Computed values

evGW0@r2SCAN predicts that K3NaC4N4 (space group Pm) has a theoretical band gap of 9.83 eV.
DFT-HSE06 predicts that HfSn2GeO8 (space group Pmmm) has a theoretical band gap of 3.10 eV.
r2SCAN+rVV10 predicts that NaLaLi2Cl6 (space group R3) has a theoretical band gap of 4.94 eV.
BEEF-vdW gives TiPtZnIn (space group F-43m) (at the lattice parameters of TiNiZnIn) a theoretical band gap of 0.00 eV.
DFT-HSE06 predicts that Sc3Ru2Pt (space group Cmmm) (on the lattice of Sc3Ru2Ni) has a theoretical band gap of 0.00 eV.
HSEsol gives LiRhSe2 (space group P-3m1) a theoretical band gap of 1.27 eV.
revPBE0 gives InGa3P4 (space group Pm) a theoretical band gap of 2.58 eV.
DFT-r2SCAN predicts that Nb2CrRu (space group Fm-3m) has a theoretical band gap of 0.00 eV.
optB88-vdW gives Cu2HfBr6 (space group R-3) a theoretical band gap of 1.55 eV.
BLYP predicts that NiAgIn4 (space group P4/mmm) (pressure: 1.5 GPa) has a theoretical band gap of 0.00 eV.
DFT-r2SCAN predicts that TiNbSiGe (space group Pmm2) has a theoretical band gap of 0.00 eV.
HISS predicts that Au3Sn2In (space group P-6m2) has a theoretical band gap of 0.00 eV.